First-principles data

At the hybrid DFT (HSE06) level, interstitial hydrogen in low-density amorphous InGaZnO₄ (5.24 g/cm³) (2-Zn environment, 5-site mean) (remark: a learned potential made the glass; not checked against measurements; in r2SCAN it would probably ionise first at some sites) shows a lowest saddle-point energy relative to the initial site for one H hop between metals, q = -1 of 0.70 eV.